* ditantalum nitride in #164, freestanding 0.98 nm thick membrane with (0001) surface orientation, made, slab of 6 atomic planes cleaved to leave Ta 1.26 Å above the underlying N plane on each face, conduction along [1$\bar{1}$00] at 300 K: PBEsol on rescaled r2SCAN geometries (remark: not checked against measurements) ballistic conductance per width G/W at -0.2 eV relative to the Fermi level 11.3 G₀/nm, ballistic conductance per width G/W at -0.1 eV relative to the Fermi level 10.3 G₀/nm, ballistic conductance per width G/W at +0.1 eV relative to the Fermi level 8.20 G₀/nm, ballistic conductance per width G/W at +0.2 eV relative to the Fermi level 8.28 G₀/nm
* Cu$_3$Al in #59, freestanding 0.42 nm thick membrane with (100) surface orientation, made, a shorter than b, 2 atomic layers, 300 K, current along [010]: DFT-r2SCAN (remark: not checked against measurements) ballistic conductance per width G/W at -0.2 eV relative to the Fermi level 5.31 G₀/nm, ballistic conductance per width G/W at -0.1 eV relative to the Fermi level 5.88 G₀/nm, ballistic conductance per width G/W at +0.1 eV relative to the Fermi level 6.62 G₀/nm, ballistic conductance per width G/W at +0.2 eV relative to the Fermi level 6.63 G₀/nm
* Pt$_2$Al$_3$ in #164, freestanding 2.99 nm thick membrane with (10$\bar{1}$0) surface orientation, made, 25 atomic layers thick, Al-terminated top and bottom, current in the [0001] direction at 300 K: DFT-r2SCAN (remark: not checked against measurements) ballistic conductance per width G/W at -0.2 eV relative to the Fermi level 11.7 G₀/nm, ballistic conductance per width G/W at -0.1 eV relative to the Fermi level 10.7 G₀/nm, ballistic conductance per width G/W at +0.1 eV relative to the Fermi level 9.50 G₀/nm, ballistic conductance per width G/W at +0.2 eV relative to the Fermi level 9.02 G₀/nm
* copper in #225, freestanding 1.14 nm thick membrane with (110) surface orientation, made, slab of 9 atomic layers, ordered H adlayer (5.5 atoms/nm²) on the top surface, 300 K, transport along [1$\bar{1}$0]: RPBE on rescaled r2SCAN geometries (remark: not checked against measurements) G$_{ball}$/W 10.8 G₀/nm, conductance per unit cross-section in the ballistic limit 0.715 ×10¹⁵ S/m², ballistic conductance per unit area relative to bulk 0.640, bulk-normalized conductivity (CRTA, same τ as bulk) 0.373, fraction of the adsorbate-free film's ballistic conductance along the same lattice direction 0.626
* tantalum nitride in #225, freestanding 1.76 nm thick membrane with (100) surface orientation, made, conduction along [011] at 300 K, 8 atomic planes thick: PBEsol on rescaled r2SCAN geometries (remark: not checked against measurements) G$_{ball}$/W 27.7 G₀/nm, conductance per unit cross-section in the ballistic limit 1.23 ×10¹⁵ S/m², ballistic conductance per unit area relative to bulk 0.736, bulk-normalized conductivity (CRTA, same τ as bulk) 0.576
* W in Im-3m, free-standing 1.12 nm thick (110) film, 5 atomic layers, with 7 F atoms/nm² adsorbed in an ordered layer on the top face, 300 K, current along [001]: RPBE on rescaled r2SCAN geometries (remark: not checked against measurements) G$_{ball}$/W 13.6 G₀/nm, conductance per unit cross-section in the ballistic limit 0.931 ×10¹⁵ S/m², ballistic conductance per unit area relative to bulk 1.03, bulk-normalized conductivity (CRTA, same τ as bulk) 0.786, fraction of the adsorbate-free film's ballistic conductance along the same lattice direction 0.775
* Os2Al3 in I4/mmm, free-standing 1.42 nm thick (001) film, 10 atomic layers, both faces Al-terminated and cut 1.26 Å above the next Os layer, 300 K, current along [010]: RPBE on rescaled r2SCAN geometries (remark: not checked against measurements) G$_{ball}$/W 9.37 G₀/nm, conductance per unit cross-section in the ballistic limit 0.507 ×10¹⁵ S/m², ballistic conductance per unit area relative to bulk 0.944, bulk-normalized conductivity (CRTA, same τ as bulk) 1.10
* AuAl2 in Fm-3m, free-standing 1.73 nm thick (111) film, 15 atomic layers, both faces Al-terminated and cut 0.87 Å above the next Au layer, 300 K, current along [1-21]: PBEsol on rescaled r2SCAN geometries (remark: not checked against measurements) ballistic conductance per width G/W at -0.2 eV relative to the Fermi level 14.1 G₀/nm, ballistic conductance per width G/W at -0.1 eV relative to the Fermi level 14.6 G₀/nm, ballistic conductance per width G/W at +0.1 eV relative to the Fermi level 14.1 G₀/nm, ballistic conductance per width G/W at +0.2 eV relative to the Fermi level 13.1 G₀/nm
* TiSi2 in Cmcm, free-standing 1.07 nm thick (001) film, 6 atomic layers, 300 K, current along [100]: PBEsol on rescaled r2SCAN geometries (remark: not checked against measurements) G$_{ball}$/W 5.69 G₀/nm, conductance per unit cross-section in the ballistic limit 0.414 ×10¹⁵ S/m², ballistic conductance per unit area relative to bulk 1.09, bulk-normalized conductivity (CRTA, same τ as bulk) 1.04
* niobium phosphide in #109, freestanding 0.66 nm thick membrane with (112) surface orientation, made, thickness: 6 atomic layers, non-equivalent faces, top termination: Nb, top-side adsorbate: N (ordered, 3.4 atoms/nm²), T = 300 K, J ∥ [11$\bar{1}$]: DFT-r2SCAN (remark: not checked against measurements; magnetic here, unlike the bulk, perhaps spuriously; functionals differ widely on its moments) ballistic conductance per width G/W at -0.2 eV relative to the Fermi level 1.35 G₀/nm, ballistic conductance per width G/W at -0.1 eV relative to the Fermi level 1.74 G₀/nm, ballistic conductance per width G/W at +0.1 eV relative to the Fermi level 2.16 G₀/nm, ballistic conductance per width G/W at +0.2 eV relative to the Fermi level 2.81 G₀/nm
* MoSi2 in I4/mmm, free-standing 2.94 nm thick (110) film, 13 atomic layers, with 5.6 O atoms/nm² adsorbed in an ordered layer on the top face, 300 K, current along [1-10]: PBEsol on rescaled r2SCAN geometries (remark: not checked against measurements) ballistic conductance per width G/W at -0.2 eV relative to the Fermi level 6.42 G₀/nm, ballistic conductance per width G/W at -0.1 eV relative to the Fermi level 5.64 G₀/nm, ballistic conductance per width G/W at +0.1 eV relative to the Fermi level 9.06 G₀/nm, ballistic conductance per width G/W at +0.2 eV relative to the Fermi level 9.03 G₀/nm
* niobium disilicide in #180, freestanding 0.78 nm thick membrane with (10$\bar{1}$1) surface orientation, made, 20-layer slab, Si-terminated on both sides, outermost Si–Si interlayer spacing 0.67 Å before relaxation, transport along [11$\bar{2}$$\bar{3}$] at 300 K: PBEsol on rescaled r2SCAN geometries (remark: not checked against measurements; partly reconstructed from the ideal cut) ballistic conductance per width G/W at -0.2 eV relative to the Fermi level 2.49 G₀/nm, ballistic conductance per width G/W at -0.1 eV relative to the Fermi level 1.54 G₀/nm, ballistic conductance per width G/W at +0.1 eV relative to the Fermi level 2.30 G₀/nm, ballistic conductance per width G/W at +0.2 eV relative to the Fermi level 2.73 G₀/nm
* tantalum disilicide in #180, freestanding 1.13 nm thick membrane with (10$\bar{1}$1) surface orientation, made, 29-layer slab, Si-terminated on both sides, outermost Si–Si interlayer spacing 0.67 Å before relaxation, transport along [11$\bar{2}$$\bar{3}$] at 300 K: PBEsol on rescaled r2SCAN geometries (remark: not checked against measurements) ballistic conductance per width G/W at -0.2 eV relative to the Fermi level 3.91 G₀/nm, ballistic conductance per width G/W at -0.1 eV relative to the Fermi level 3.94 G₀/nm, ballistic conductance per width G/W at +0.1 eV relative to the Fermi level 3.07 G₀/nm, ballistic conductance per width G/W at +0.2 eV relative to the Fermi level 2.65 G₀/nm
* rhenium in #194, freestanding 1.34 nm thick membrane with (0001) surface orientation, made, conduction along [11$\bar{2}$0] at 300 K, 6 atomic planes thick: RPBE on rescaled r2SCAN geometries (remark: not checked against measurements) ballistic conductance per width G/W at -0.2 eV relative to the Fermi level 24.8 G₀/nm, ballistic conductance per width G/W at -0.1 eV relative to the Fermi level 22.5 G₀/nm, ballistic conductance per width G/W at +0.1 eV relative to the Fermi level 18.0 G₀/nm, ballistic conductance per width G/W at +0.2 eV relative to the Fermi level 16.0 G₀/nm
* palladium monosilicide in #62, freestanding 0.86 nm thick membrane with (010) surface orientation, made, conduction along [001] at 300 K, 5 atomic planes thick: PBEsol + non-self-consistent spin-orbit coupling on rescaled r2SCAN geometries (remark: not checked against measurements) ballistic conductance per width G/W at -0.2 eV relative to the Fermi level 3.80 G₀/nm, ballistic conductance per width G/W at -0.1 eV relative to the Fermi level 3.66 G₀/nm, ballistic conductance per width G/W at +0.1 eV relative to the Fermi level 3.94 G₀/nm, ballistic conductance per width G/W at +0.2 eV relative to the Fermi level 3.68 G₀/nm